4H-SnS₂ in P6₃mc, [11-20] axis strained uniaxially by -2.4% | r2SCAN+D3(BJ) | average strain perpendicular to the loading direction: 0.617 %
ZrAl2 in P6/mmm, -1.5% uniaxial strain along [1-100] | r²SCAN | average strain perpendicular to the loading direction: 0.405 %
In5AlAs6 in P3m1, -1.5% uniaxial strain along [1-100] | r²SCAN | average strain perpendicular to the loading direction: 0.403 %
Hf₂ZrRh in P4/mmm, [110] axis strained uniaxially by -0.8% | r²SCAN | average strain perpendicular to the loading direction: 0.298 %